{"compound": "Nb3Zr2N5", "space_group": "I4/mmm, tetragonal", "method": "PET-OMat-S (machine-learned potential)", "ΔE_f [eV/atom]": -1.3}
{"compound": "Zr2Ni2In", "space_group": "P4/mbm", "method": "DFT-LDA", "remark": "doubtful: it includes the strain energy of another functional's geometry", "ΔE_f [eV/atom]": -0.6}
{"compound": "ScGeSbTe4", "space_group": "Cmme, orthorhombic", "method": "DFT (PBEsol)", "remark": "doubtful: it includes the strain energy of another functional's geometry", "ΔE_f [eV/atom]": -0.4}
{"compound": "ZrHgH6", "space_group": "R-3m, rhombohedral", "method": "PET-MAD-S 1.6 (machine-learned potential)", "ΔE_f [eV/atom]": 0.1}
{"compound": "Hf4Se5Te3", "space_group": "Cm, monoclinic", "system": "ordered, space group Cm, 33% unlike pairs", "method": "PBE+D3(BJ)", "ΔE_f [eV/atom]": -1.1}
{"compound": "Hg3Ca2Ge", "space_group": "R-3m, rhombohedral", "method": "DFT (PBE)", "ΔE_f [eV/atom]": -0.3}
{"compound": "Nb2WMo2", "space_group": "R-3m", "method": "DFT-LDA", "remark": "doubtful: it includes the strain energy of another functional's geometry", "ΔE_f [eV/atom]": -0.1}
{"compound": "ZrBa2Te4", "space_group": "I4/mmm, tetragonal", "method": "PET-OMat-S (machine-learned potential)", "ΔE_f [eV/atom]": -1.3}